Formula; Space group; System; experimental value; Method; Result
SnTiS4; No. 74; -; -; DFT-PBEsol; "lattice constant a 6.853 angstrom; length of lattice vector b 7.304 angstrom; unit-cell edge length c 10.16 angstrom; density 3.851 g/cc; average nearest-neighbor distance 2.454 angstrom; smallest interatomic separation 2.417 angstrom"
ZnIn2Se4 (zinc indium selenide); No. 82; -; a = 5.69, c = 11.4 Å (defect chalcopyrite, 298 K); DFT-PBEsol; "lattice constant a 5.669 angstrom; unit-cell edge length c 11.48 angstrom"
TiSiC2; R3m; In substituting for Si, 1 in 7; -; DFT-PBEsol; "lattice constant a 3.213 angstrom; unit-cell edge length c 16.04 angstrom; mean distance between the dopant and its 4 nearest neighbours 2.219 angstrom; relative change in mean atomic volume 3.170 %"
double perovskite barium iron molybdenum oxide; No. 225; substitutional Ta impurity at the Mo site, 1 in 4; -; DFT-PBE; "lattice constant a 8.156 angstrom; mean distance between the dopant and its 6 nearest neighbours 2.013 angstrom; relative change in mean atomic volume 0.601 %"
NiRuSi4; No. 123; -; -; DFT-PBE; "lattice constant a 3.886 angstrom; unit-cell edge length c 5.667 angstrom; density 5.279 g/cc; average nearest-neighbor distance 2.376 angstrom; smallest interatomic separation 2.361 angstrom"
In3P2As; No. 156; substitutional Ge impurity at the P site (site 1 of 2), 25% Ge; -; DFT-PBEsol; "lattice constant a 4.205 angstrom; unit-cell edge length c 10.51 angstrom; mean distance between the dopant and its 4 nearest neighbours 2.659 angstrom; relative change in mean atomic volume 2.012 %"
NiPd2RuGe2; No. 115; -; -; DFT-PBE; "lattice constant a 3.695 angstrom; unit-cell edge length c 6.489 angstrom"
AgCu3I4; No. 215; substitutional Cd impurity at the Ag site, 1 in 4; -; DFT-PBEsol; "lattice constant a 6.133 angstrom; mean distance between the dopant and its 4 nearest neighbours 2.967 angstrom; relative change in mean atomic volume 1.820 %"
Rh6MgAs4; No. 187; substitutional Pt impurity at the Rh site (4-fold site), 1 in 18; -; DFT-PBEsol; "lattice constant a 7.278 angstrom; unit-cell edge length c 3.604 angstrom; mean distance between the dopant and its 4 nearest neighbours 2.538 angstrom; relative change in mean atomic volume 0.525 %"
Mo3Ta2C5; No. 187; substitutional O impurity at the C site (site 3 of 3), 6.67% O; -; DFT-PBEsol; "lattice constant a 2.936 angstrom; unit-cell edge length c 14.20 angstrom; mean distance between the dopant and its 6 nearest neighbours 2.225 angstrom; relative change in mean atomic volume -0.100 %"
NbP (niobium monophosphide); No. 187; -; NbP (tetragonal, I41md): density 6.5 g/cm³ (298 K); DFT-PBEsol; "lattice constant a 3.291 angstrom; unit-cell edge length c 3.321 angstrom; density 6.606 g/cc; average nearest-neighbor distance 2.523 angstrom; smallest interatomic separation 2.523 angstrom"
ZnMgSiO4; No. 74; -; -; DFT-r2SCAN; "lattice constant a 5.694 angstrom; length of lattice vector b 5.774 angstrom; unit-cell edge length c 8.100 angstrom; density 4.533 g/cc; average nearest-neighbor distance 1.781 angstrom; average nearest-neighbor distance around Mg (CN = 6) 2.070 angstrom"